Simulation summary

Calculations on Mn5O8(31-1) [C2/m] with r²SCAN yield a surface energy σ of 1.0 J m-2.
Calculations on Ba2Cu2O3(111) [C2/m] with r²SCAN yield a surface energy σ of 0.4 J m-2.
Calculations on ZnAlON(100) [Pmn21] with r²SCAN yield a surface energy σ of 1.8 J m-2.
With r2SCAN+U, we obtain for Ni2Mn3O8(100) [C2/m] a surface energy σ of 0.7 J m-2.
Calculations on ZrCr2(011) [Cmcm] with r²SCAN yield a surface energy σ of 2.0 J m-2.
Calculations on the (111) surface of HfMoO4 [P2/c] with r²SCAN yield a surface energy σ of 1.2 J m-2.
Calculations on MnFeAl(10-10) [P63/mmc] with r²SCAN yield a surface energy σ of 2.3 J m-2.
With r²SCAN, we obtain for the (110) surface plane of calcium monoaluminate (CaAl2O4) [P21/c] a surface energy σ of 1.5 J m-2.
Calculations on the (10-1) surface plane of monoclinic potassium hexachlorotellurate(IV) with r2SCAN+rVV10 yield a surface energy σ of 0.2 J m-2.
Calculations on CsN2(121) [Immm] with r²SCAN yield a surface energy σ of 0.2 J m-2.
With r2SCAN+rVV10, we obtain for the (21-30) surface of wurtzite HgS [P63mc] a surface energy σ of 0.3 J m-2.
Calculations on the (011) surface of LiLa2MoO6 [P21/c] with r²SCAN yield a surface energy σ of 0.9 J m-2.
With r²SCAN, we obtain for elpasolite Rb2NaInF6(210) a surface energy σ of 0.5 J m-2.
With r²SCAN, we obtain for Li2BiS3(111) [P-1] a surface energy σ of 0.3 J m-2.
Calculations on SrNi4O8(01-15) [R-3m] with r2SCAN+U yield a surface energy σ of 0.9 J m-2.
With r2SCAN+rVV10, we obtain for Li2SnSiS4(101) [I-42m] (remark: perhaps lowered by a distortion) a surface energy σ of 0.7 J m-2.
With r²SCAN, we obtain for ScAsTe(210) [Pnma] a surface energy σ of 0.7 J m-2.
With r²SCAN, we obtain for BaAg2O2(11-22) [P-3m1] a surface energy σ of 0.3 J m-2.
Calculations on Nb5N6(0001) [P63/mcm] with r²SCAN yield a surface energy σ of 2.3 J m-2.
Calculations on the (01-13) surface of Sc2C [P-3m1] with r²SCAN yield a surface energy σ of 1.2 J m-2.
With r²SCAN, we obtain for K2NaSb(0001) [P63/mmc] a surface energy σ of 0.2 J m-2.
With r²SCAN, we obtain for Sc4Ir3(11-20) [R-3] a surface energy σ of 1.4 J m-2.
With r²SCAN, we obtain for the (110) surface of Fe3Rh [P4/mmm] a surface energy σ of 2.5 J m-2.
With r²SCAN, we obtain for TaVNi(100) [Amm2] (spin polarization neglected) a surface energy σ of 2.7 J m-2.